(1 0 0)-oriented monoclinic TiTa3Nb surface (No. 12), outermost layer TaNb, subsurface TiTa
functional: DFT (r2SCAN)
surface energy: 2.63 J/m2

BaRhRuO6 (P312), (0001) surface, ending in half a plane of Ba over 3 O
functional: DFT (r2SCAN)
surface energy: 0.76 J/m2

RbSbBrF3 (P-1), (010) surface, ending in F over Sb
functional: DFT (r2SCAN)
surface energy: 0.15 J/m2

(0 0 1)-oriented orthorhombic Y5Si4 surface (No. 62), outermost layer 4 Y, subsurface Si
functional: DFT (r2SCAN)
surface energy: 1.35 J/m2

schiavinatoite (NbBO4), (1 1 2) surface, outermost layer O, subsurface O and NbB
functional: DFT (r2SCAN)
surface energy: 0.97 J/m2

Cr5Se8 (C2/m), (20-1) surface, ending in half a plane of Cr over 3 Se
functional: DFT (r2SCAN)
surface energy: 0.48 J/m2

LiGdCl4 (I41/a), (001) surface, ending in 2 Cl over LiGd
functional: DFT (r2SCAN)
surface energy: 0.26 J/m2

(1 0 0)-oriented orthorhombic YMg2Pt surface (No. 63), outermost layer YMg2Pt, subsurface YMg2Pt
functional: DFT (r2SCAN)
surface energy: 1.19 J/m2

(0 0 1)-oriented tetragonal ordered Cd0.5Zn0.5S surface (No. 115), outermost layer a half layer of Zn, subsurface S
functional: DFT (r2SCAN)
surface energy: 0.66 J/m2

RbInS2 (C2/c), (001) surface, ending in S over Rb
functional: r²SCAN+rVV10
surface energy: 0.33 J/m2

(0 1 0)-oriented monoclinic Y4N2Te2Se surface (No. 12), outermost layer Y4N2Te2Se, subsurface Y4N2Te2Se
functional: DFT (r2SCAN)
surface energy: 1.11 J/m2

(1 0 1)-oriented tetragonal ditantalum boride surface (No. 140), outermost layer Ta, subsurface B
functional: DFT (r2SCAN)
surface energy: 3.36 J/m2